Calculated properties

| Formula | Symmetry | Method | Cell volume per atom [Å³ per atom] |
|---|---|---|---|
| hexagonal AlFeU | P-62m | PBEsol | 15.7 |